At the r2SCAN+rVV10 level, CdInSbTe [R3m] shows an atomic volume of 34.7 Å3/atom.